Computed values

Mo (110), bare, reaction Ru(tmm)(CO)3 → Ru(tmm)(CO)2* + CO* (Ru(tmm)(CO)3 = tricarbonyl(trimethylenemethane)ruthenium) at a full inhibitor layer of butanal (bound by butanal → C4H7O* + ½ H2; 5.9 per nm²), less one molecule per cell,, 1.54 nm² cell
functional: r²SCAN+rVV10
remark: not checked against measurements; a spectator ligand has slipped on or left its metal; the inhibitors move aside, over an unknown barrier
reaction energy to the adsorbed products, relative to the separated reactants: 0.12 eV

CH2CH2CHC(ads) → CHCH2CHC(ads) + H(ads) on the Ru(0001) surface
functional: r²SCAN+rVV10//rev-vdW-DF2
remark: not checked against measurements
surface reaction energy ΔE, each adsorbate in its own cell: -0.37 eV